DFT results

compound; space group; case; theory; remark; result
MnFe2Al; F-43m; -; r2SCAN; doubtful: the cell may not be fully relaxed; lattice constant a 5.852 Å
(100) Au₃Ag surface; I4/mmm; 6.1 Å thick; HSE06; -; density of states within about 0.2 eV of the Fermi level 0.218 states/eV per atom